* shorted metal-ferroelectric-metal structure of Pca2_1 Hf<sub>0.5</sub>Zr<sub>0.5</sub>O<sub>2</sub>(111) with Ru(0001) as top and bottom electrodes, 6 cation monolayers, chemically ordered alloy, epitaxially strained hcp Ru, ideal abrupt monodomain, nonpolar reference cubic fluorite, W substituted for the electrode metal in the plane next to the film at the top interface, P pointing toward the bottom, away from the top interface: r²SCAN+rVV10 (remark: not checked against measurements) change in the top-interface n-type Schottky barrier height relative to the unmodified interface -0.26 eV